PBEsol gives the Nb monomer at an A step (square microfacet) on Ag(111) (remark: the adatom is metastable, as it's lower once it enters or rearranges the surface) an adsorption energy difference between the foot of the step and the terrace (step minus terrace, negative if the step is favored) of -0.990 eV. RPBE predicts that a single Ag adatom at an A step (with a square microfacet) of Al(111) has an adsorption energy difference between the foot of the step and the terrace (step minus terrace, negative if the step is favored) of -0.526 eV. r2SCAN+rVV10 predicts that the Cu monomer at an A step (square microfacet) on Ti(0001) has an adsorption energy difference between the foot of the step and the terrace (step minus terrace, negative if the step is favored) of -0.688 eV. PBEsol predicts that a single Zn adatom at an A step (with a square microfacet) of Ru(0001) has an adsorption energy difference between the foot of the step and the terrace (step minus terrace, negative if the step is favored) of -0.885 eV. r2SCAN+rVV10 gives a single Ni adatom at a close-packed step of W(110) (remark: the slab's magnetism may be an artefact) an adsorption energy difference between the foot of the step and the terrace (step minus terrace, negative if the step is favored) of -0.434 eV. RPBE predicts that the Al monomer at an A step (square microfacet) on Pd(111) (remark: the adatom is metastable, as it's lower once it enters or rearranges the surface; the slab's magnetism may be an artefact) has an adsorption energy difference between the foot of the step and the terrace (step minus terrace, negative if the step is favored) of -1.009 eV.